Simulation summary

crystal & symmetry & system & functional & remark & mean radial displacement of the defect's first coordination shell (positive outward) [Å] & maximum host-atom displacement [Å] \\
\hline
YV2Al4 & I4/mmm & neutral Va_{Y}, 28-atom cell & r²SCAN & - & -0.047 & 0.378 \\
SrCaHgP2 & Cmc21 & neutral Hg_{Ca}, 30-atom cell & r²SCAN & - & 0.021 & 0.472 \\
Hf2WIrO8 & Cmm2 & neutral Hf vacancy (site 2 of 2), 24-atom cell & r²SCAN & - & 0.123 & 0.194 \\
PtPdCu6 & P4/mmm & neutral Cu_{Pd}, 32-atom cell & r²SCAN & - & -0.034 & 0.035 \\
CuB2SnO6 & P-1 & neutral Vac_{B}, 30-atom cell & r²SCAN & - & 0.134 & 0.275 \\
SrY3Zn4 & P4/mmm & neutral Sr-on-Y antisite (site 1 of 3), 32-atom cell & r²SCAN & - & 0.109 & 0.109 \\
Ca3MnNiO6 & R-3c & neutral Vac_{Ni}, 44-atom cell & r²SCAN & not the ground state & 0.125 & 0.168 \\
LaPd2Al3 & P6/mmm & neutral Vac_{Al}, 36-atom cell & r²SCAN & - & -0.005 & 0.055 \\
LaYS2 & R-3m & neutral Vac_{S}, 28-atom cell & r²SCAN & - & 0.033 & 0.038 \\
LaPdMnGe2 & I-4m2 & neutral Pd_{La}, 25-atom cell & r²SCAN & - & -0.005 & 0.135 \\
Rb2NaLiTe2 & P-4m2 & neutral Na_{Li}, 24-atom cell & r²SCAN & - & 0.096 & 0.096 \\
In3Ga2Al2P7 & R3m & neutral Ga vacancy (site 1 of 2), 42-atom cell & r²SCAN & - & -0.653 & 2.208 \\
ZrNbRu2 & P4/mmm & neutral Nb_{Zr}, 32-atom cell & r²SCAN & - & 0.075 & 0.165 \\
Co2AgZn9 & P4/mmm & neutral Co-on-Zn antisite (site 1 of 4), 48-atom cell & r²SCAN & - & -0.055 & 0.112 \\
Ga5AlAs6 & P31m & neutral Ga_{As} (site 2 of 3), 36-atom cell & r²SCAN & - & 0.003 & 0.073 \\
MgSc2MoO6 & R3 & neutral Mg_{Sc} (site 1 of 2), 40-atom cell & r²SCAN & - & 0.007 & 0.059 \\